- AgTe2F9 in P-1: r²SCAN ratio of bulk to shear moduli (K/G) 2.50, longitudinal wave velocity 2.97 km/s, transverse speed of sound 1.52 km/s, mean sound velocity vm 1.70 km/s, T_Debye 206 K, minimum phonon thermal conductivity 0.55 W/m-K
- Zn2AlAsO6 in No. 15: r²SCAN ratio of bulk to shear moduli (K/G) 2.61, longitudinal wave velocity 7.13 km/s, transverse speed of sound 3.59 km/s, mean sound velocity vm 4.02 km/s, T_Debye 554 K, minimum phonon thermal conductivity 1.7 W/m-K
- BaY2MnS5 in I4/mcm: r²SCAN ratio of bulk to shear moduli (K/G) 1.99, longitudinal wave velocity 5.10 km/s, transverse speed of sound 2.80 km/s, mean sound velocity vm 3.12 km/s, T_Debye 329 K, minimum phonon thermal conductivity 0.74 W/m-K
- YTiF7 in P21/c: r²SCAN ratio of bulk to shear moduli (K/G) 1.50, longitudinal wave velocity 5.45 km/s, transverse speed of sound 3.24 km/s, mean sound velocity vm 3.59 km/s, T_Debye 446 K, minimum phonon thermal conductivity 1.2 W/m-K
- Sc6C2ON2 in No. 12: r²SCAN (remark: metallic, and in good metals electrons carry most of the heat) ratio of bulk to shear moduli (K/G) 1.26, longitudinal wave velocity 9.03 km/s, transverse speed of sound 5.60 km/s, mean sound velocity vm 6.17 km/s, T_Debye 779 K, minimum phonon thermal conductivity 2.0 W/m-K
- CeMgTl in No. 189: r²SCAN (remark: metallic, and in good metals electrons carry most of the heat) ratio of bulk to shear moduli (K/G) 1.40, longitudinal wave velocity 3.68 km/s, transverse speed of sound 2.23 km/s, mean sound velocity vm 2.46 km/s, T_Debye 242 K, minimum phonon thermal conductivity 0.49 W/m-K
- Y2CrMnSi2C in No. 8: r²SCAN (remark: metallic, and in good metals electrons carry most of the heat) ratio of bulk to shear moduli (K/G) 1.32, longitudinal wave velocity 6.43 km/s, transverse speed of sound 3.95 km/s, mean sound velocity vm 4.35 km/s, T_Debye 509 K, minimum phonon thermal conductivity 1.2 W/m-K
- Hf2Ru3Al in No. 123: r²SCAN (remark: metallic, and in good metals electrons carry most of the heat) ratio of bulk to shear moduli (K/G) 2.06, longitudinal wave velocity 5.37 km/s, transverse speed of sound 2.91 km/s, mean sound velocity vm 3.25 km/s, T_Debye 387 K, minimum phonon thermal conductivity 0.99 W/m-K
- Cu3O2(BO3) in No. 14: r²SCAN ratio of bulk to shear moduli (K/G) 1.81, longitudinal wave velocity 5.28 km/s, transverse speed of sound 2.98 km/s, mean sound velocity vm 3.31 km/s, T_Debye 458 K, minimum phonon thermal conductivity 1.3 W/m-K
- Nb2V3As2 in No. 12: r²SCAN (remark: metallic, and in good metals electrons carry most of the heat) ratio of bulk to shear moduli (K/G) 2.38, longitudinal wave velocity 6.16 km/s, transverse speed of sound 3.20 km/s, mean sound velocity vm 3.58 km/s, T_Debye 430 K, minimum phonon thermal conductivity 1.1 W/m-K
- Li3NbO4 in C2/m: r²SCAN ratio of bulk to shear moduli (K/G) 2.35, longitudinal wave velocity 6.30 km/s, transverse speed of sound 3.28 km/s, mean sound velocity vm 3.67 km/s, T_Debye 520 K, minimum phonon thermal conductivity 1.6 W/m-K
- PtAu2Sb6 in No. 162: r2SCAN+rVV10 (remark: metallic, and in good metals electrons carry most of the heat) ratio of bulk to shear moduli (K/G) 2.70, longitudinal wave velocity 3.74 km/s, transverse speed of sound 1.86 km/s, mean sound velocity vm 2.09 km/s, T_Debye 211 K, minimum phonon thermal conductivity 0.48 W/m-K
- Zr6PtP2 in No. 189: r²SCAN (remark: metallic, and in good metals electrons carry most of the heat) ratio of bulk to shear moduli (K/G) 1.93, longitudinal wave velocity 5.55 km/s, transverse speed of sound 3.07 km/s, mean sound velocity vm 3.43 km/s, T_Debye 379 K, minimum phonon thermal conductivity 0.90 W/m-K
- CaSe2 in I4/mcm: r²SCAN ratio of bulk to shear moduli (K/G) 1.65, longitudinal wave velocity 4.53 km/s, transverse speed of sound 2.62 km/s, mean sound velocity vm 2.91 km/s, T_Debye 298 K, minimum phonon thermal conductivity 0.64 W/m-K
- Gd2Pd2In in No. 127: r²SCAN (remark: metallic, and in good metals electrons carry most of the heat) ratio of bulk to shear moduli (K/G) 2.60, longitudinal wave velocity 3.77 km/s, transverse speed of sound 1.90 km/s, mean sound velocity vm 2.13 km/s, T_Debye 225 K, minimum phonon thermal conductivity 0.53 W/m-K
- Ca3LaP3 in No. 198: r²SCAN ratio of bulk to shear moduli (K/G) 1.66, longitudinal wave velocity 5.39 km/s, transverse speed of sound 3.12 km/s, mean sound velocity vm 3.46 km/s, T_Debye 354 K, minimum phonon thermal conductivity 0.76 W/m-K
- SnN2F2 in No. 8: r2SCAN+rVV10 ratio of bulk to shear moduli (K/G) 2.55, longitudinal wave velocity 2.33 km/s, transverse speed of sound 1.18 km/s, mean sound velocity vm 1.33 km/s, T_Debye 148 K, minimum phonon thermal conductivity 0.37 W/m-K
- Sr8Pd5Au in No. 82: r²SCAN (remark: metallic, and in good metals electrons carry most of the heat) ratio of bulk to shear moduli (K/G) 2.45, longitudinal wave velocity 3.05 km/s, transverse speed of sound 1.57 km/s, mean sound velocity vm 1.76 km/s, T_Debye 169 K, minimum phonon thermal conductivity 0.36 W/m-K
- Sc2VMoO6 in No. 146: r2SCAN+U ratio of bulk to shear moduli (K/G) 2.80, longitudinal wave velocity 7.81 km/s, transverse speed of sound 3.84 km/s, mean sound velocity vm 4.32 km/s, T_Debye 571 K, minimum phonon thermal conductivity 1.7 W/m-K
- TiTaRu2 in No. 123: r²SCAN (remark: metallic, and in good metals electrons carry most of the heat) ratio of bulk to shear moduli (K/G) 2.82, longitudinal wave velocity 5.53 km/s, transverse speed of sound 2.71 km/s, mean sound velocity vm 3.05 km/s, T_Debye 367 K, minimum phonon thermal conductivity 1.0 W/m-K
- CsTi(C2O4)2·5H2O in No. 11: r2SCAN+U+rVV10 ratio of bulk to shear moduli (K/G) 2.02, longitudinal wave velocity 4.49 km/s, transverse speed of sound 2.45 km/s, mean sound velocity vm 2.73 km/s, T_Debye 381 K, minimum phonon thermal conductivity 1.1 W/m-K
- YbCr2Si2 in I4/mmm: r²SCAN (remark: metallic, and in good metals electrons carry most of the heat) ratio of bulk to shear moduli (K/G) 1.38, longitudinal wave velocity 5.14 km/s, transverse speed of sound 3.12 km/s, mean sound velocity vm 3.44 km/s, T_Debye 399 K, minimum phonon thermal conductivity 0.96 W/m-K
- BaCa2LaAg4 in No. 166: r²SCAN (remark: metallic, and in good metals electrons carry most of the heat) ratio of bulk to shear moduli (K/G) 2.33, longitudinal wave velocity 3.04 km/s, transverse speed of sound 1.59 km/s, mean sound velocity vm 1.78 km/s, T_Debye 174 K, minimum phonon thermal conductivity 0.37 W/m-K
- SrB2S4 in P21/c: r²SCAN ratio of bulk to shear moduli (K/G) 1.83, longitudinal wave velocity 5.45 km/s, transverse speed of sound 3.06 km/s, mean sound velocity vm 3.41 km/s, T_Debye 380 K, minimum phonon thermal conductivity 0.90 W/m-K
- Mg6ZnGa2 in No. 12: r²SCAN (remark: metallic, and in good metals electrons carry most of the heat) ratio of bulk to shear moduli (K/G) 3.98, longitudinal wave velocity 4.38 km/s, transverse speed of sound 1.90 km/s, mean sound velocity vm 2.15 km/s, T_Debye 237 K, minimum phonon thermal conductivity 0.63 W/m-K
- TaRu2Pt in No. 123: r²SCAN (remark: metallic, and in good metals electrons carry most of the heat) ratio of bulk to shear moduli (K/G) 1.73, longitudinal wave velocity 5.74 km/s, transverse speed of sound 3.28 km/s, mean sound velocity vm 3.64 km/s, T_Debye 442 K, minimum phonon thermal conductivity 1.1 W/m-K
- LaCrAl5 in No. 123: r²SCAN (remark: metallic, and in good metals electrons carry most of the heat) ratio of bulk to shear moduli (K/G) 1.36, longitudinal wave velocity 6.06 km/s, transverse speed of sound 3.69 km/s, mean sound velocity vm 4.08 km/s, T_Debye 445 K, minimum phonon thermal conductivity 1.0 W/m-K
- ordered Hf0.25Zr0.75Sb0.5P0.5 in No. 156: r²SCAN (remark: metallic, and in good metals electrons carry most of the heat) ratio of bulk to shear moduli (K/G) 1.67, longitudinal wave velocity 5.44 km/s, transverse speed of sound 3.14 km/s, mean sound velocity vm 3.48 km/s, T_Debye 375 K, minimum phonon thermal conductivity 0.85 W/m-K
- LaBS3 in No. 11: r²SCAN ratio of bulk to shear moduli (K/G) 2.76, longitudinal wave velocity 4.26 km/s, transverse speed of sound 2.10 km/s, mean sound velocity vm 2.36 km/s, T_Debye 251 K, minimum phonon thermal conductivity 0.60 W/m-K
- Ti2Cr4Si5 in No. 72: r²SCAN (remark: metallic, and in good metals electrons carry most of the heat) ratio of bulk to shear moduli (K/G) 1.20, longitudinal wave velocity 8.00 km/s, transverse speed of sound 5.03 km/s, mean sound velocity vm 5.54 km/s, T_Debye 706 K, minimum phonon thermal conductivity 1.8 W/m-K
- Mg2TiFeRh4 in No. 123: r²SCAN (remark: metallic, and in good metals electrons carry most of the heat) ratio of bulk to shear moduli (K/G) 2.00, longitudinal wave velocity 5.94 km/s, transverse speed of sound 3.26 km/s, mean sound velocity vm 3.63 km/s, T_Debye 447 K, minimum phonon thermal conductivity 1.2 W/m-K
- Mn2PdTe6 in No. 162: r2SCAN+rVV10 (remark: metallic, and in good metals electrons carry most of the heat) ratio of bulk to shear moduli (K/G) 2.37, longitudinal wave velocity 3.01 km/s, transverse speed of sound 1.56 km/s, mean sound velocity vm 1.75 km/s, T_Debye 177 K, minimum phonon thermal conductivity 0.39 W/m-K